| Formula | Space group | Case | Theory | Remark | Result |
|---|---|---|---|---|---|
| diamond cubic Si | - | Sn_{Si}-Te_{Si} pair, charge +2, atom: Si with 3 Si at 2.34 to 2.35 Å and 1 Te at 2.60 Å, 2.6 Å from the defect | PBEsol ΔSCF on r2SCAN geometries | such values missed their lab check; one k-point can split like atoms by about 0.3 eV; the frozen core may make Si's shifts 10 to 20% too large; less sure, as charge may have moved towards the hole | Si 2p core-level shift relative to the perfect crystal 1.15 eV |
| a-HfO₂ (6.7 OH/nm²) | - | reaction O-H* + HfCp(NMe2)3 → O-Hf(C5H5)(NMe2)2* + HNMe2 (HfCp(NMe2)3 = (cyclopentadienyl)tris(dimethylamido)hafnium), 1.19 nm² cell, gas at 10 Pa | transition-state theory on ωB97M-V//r2SCAN+rVV10 | r2SCAN+rVV10 missed its lab check on sticking probabilities; a lower path may exist; includes a rearrangement of the surface; one patch of a glass that a learned potential made | log10 of net reaction events per site per second at 150 °C, disregarding competing reactions 4.1; log10 of net reaction events per site per second at 250 °C, disregarding competing reactions 4.1; log10 of net reaction events per site per second at 350 °C, disregarding competing reactions 4.0; log10 of net reaction events per site per second at 450 °C, disregarding competing reactions 4.0 |
| Mo(CO)₃ surface species on a Mo₅Si₃(110) slab with silicon termination | - | - | rev-vdW-DF2 | this method missed its lab check | E_form using solid Mo and CH₄, H₂O and H₂ gases as references 4.24 eV |
| VN | P6̄m2 | vacancy-mediated Ru diffusion, on V's site, paired with a vacancy of V | r2SCAN | not checked against measurements; activation energies built on it missed their lab check | activation energy for migration in the [001] direction 2.87 eV; upper-bound activation energy for migration in three dimensions 3.45 eV; maximum saddle-point energy of the dopant-moving jumps, with the lowest dopant–vacancy pair as zero 1.51 eV |
| dissociative ionization of gaseous AsH(NH₂) to AsH⁺ + NH₂ + 2e⁻ by electron impact | - | - | ωB97M-V//ωB97X-D3(BJ) | not checked against measurements | E_th (thermochemical, 0 K) 12.20 eV |
| In-Ga-Zn oxide (amorphous, 1:2:1 metal atomic ratio) | - | Ga atom (bonded to 4 O; to 5 O without the defect; 2.42 Å from the defect) at an O vacancy holding two H (charge +2; as one H on metal and a hydroxyl; the missing O was bonded to 1 Ga and 3 Zn; nearest metals Zn at 1.8 Å, Zn at 1.9 Å, Zn at 2.1 Å, Ga at 2.4 Å and In at 3.4 Å) | r2SCAN | such values missed their lab check; a learned potential made the glass | ⁷¹Ga quadrupole coupling constant (C_Q) 28.0 MHz; quadrupole asymmetry parameter η 0.17 |
| bare, unpassivated NiSi(010) (space group No. 62, Pnma setting, b shortest) | - | F atom (bonded to C; one of 6 alike) of intact adsorbed hexafluoroacetylacetone (enol), coverage 0.89 per nm² | RPBE ΔSCF on r2SCAN+rVV10 geometries | its lab check passed, but had no case like this; the thin slab distorts; the surface is metastable, as it has a lower form | F 1s BE (vs. E_F, one-point calibration to experiment) 687.72 eV |
| gas-phase reaction VOCl3 + NH3 → VOCl2(NH2) + HCl | - | - | transition-state theory on r2SCAN-D4//PBE0-D3(BJ) | not checked against measurements; the barrier from the reactants' complex may be much higher | log10 of the pseudo-first-order rate constant in s⁻¹ at 100 Pa of co-reactant and 200 °C -4.2; log10 of the pseudo-first-order rate constant in s⁻¹ at 100 Pa of co-reactant and 300 °C -2.9; log10 of the pseudo-first-order rate constant in s⁻¹ at 100 Pa of co-reactant and 400 °C -2.0 |
| BC adsorbed on Si-terminated C54-TiSi2(111) | - | - | RPBE//rev-vdW-DF2 | the same calculation in rev-vdW-DF2 missed its lab check | formation energy relative to BH₃(g), CH₄(g) and H₂(g) 0.99 eV |
| Ga-Zn-O in the amorphous phase (Ga:Zn at. ratio 1:1) | - | Ga atom (neighbours O at 1.82, 1.84, 1.84 and 1.95 Å; nearest metal Ga at 2.89 Å; 3.9 Å from the defect) at an O vacancy (charge +1; the missing O was bonded to 2 Ga and 1 Zn; nearest metals Ga at 1.8 Å, Zn at 2.0 Å, Ga at 2.7 Å, Ga at 3.5 Å and Ga at 3.6 Å) | LAK on r2SCAN geometries | a learned potential made the glass; this form is never the stable one in HSE06 | s-channel spin population in the atom's projector augmented-wave sphere 0.001 electrons; p-orbital spin population in the atom's PAW sphere -0.001 electrons; local d spin magnetization in the PAW sphere 0.001 electrons |
| CHCHCHCHCHCH/γ-TiAl(110) (Al-terminated) | - | - | rev-vdW-DF2 | - | shortest adsorbate-to-substrate C–Ti bond distance 2.16 angstrom; shortest adsorbate-to-substrate C–Al bond distance 2.09 angstrom; shortest adsorbate-to-substrate H–Ti bond distance 1.94 angstrom; longest carbon-carbon bond length in the adsorbate 1.56 angstrom; d(C–H) in the adsorbate 1.16 angstrom |
| aqueous [NbOF(OH)₂(H₂O)₂] complex | - | distorted octahedral, singlet | B3LYP-D4/C-PCM with no outer waters | - | Nb–F bond distance 1.968 angstrom; Nb–O(oxo) bond distance 1.732 angstrom; minimum niobium–oxygen bond length to an OH ligand 1.938 angstrom; maximum Nb–O bond length to a hydroxide ligand 1.956 angstrom; distance from Nb to the nearest coordinated water oxygen 2.290 angstrom; maximum Nb–O(water) bond length 2.432 angstrom |